DFT results

At the DFT (PBEsol) level, Ti$_3$MoC$_2$N$_2$ (Cmmm) shows a bulk modulus of 307 GPa.
According to DFT (r2SCAN), A15 Mo3Ge (Pm-3n) has a bulk modulus of 253 GPa.
According to PET-OMAD-S (machine-learned potential), ScAl3AsS3 (Immm) has a bulk modulus of 69 GPa.
At the MACE-MPA-0 (machine-learned potential) level, SrIrRhO$_6$ (P312) shows a bulk modulus of 80 GPa.
At the DFT (PBEsol) level, Ti$_2$Ru$_3$Sn (P$\bar{3}$m1) shows a bulk modulus of 230 GPa.
At the DFT (PBEsol) level, Cu2AlGaSe2Te2 (C2) shows a bulk modulus of 63 GPa.
According to DFT (PBEsol), Cs$_2$BaCa$_2$Se$_4$ (C2/m) has a bulk modulus of 17 GPa.
At the HISS+SOC level, K$_2$Ca$_2$SbBi (P4mm) shows a bulk modulus of 19 GPa.
At the DFT (PBEsol) level, Ag$_2$AuIn (P4/mmm) shows a bulk modulus of 115 GPa.
At the hybrid DFT (HSE06) level, In$_4$PAs$_2$Sb (P$\bar{4}$m2) shows a bulk modulus of 56 GPa.
According to rVV10, LiScI$_4$ (P2/m) has a bulk modulus of 18 GPa.
At the AFQMC level, aluminium arsenide shows a bulk modulus of 79 GPa. Measurements on it find a bulk modulus of 77.2 GPa.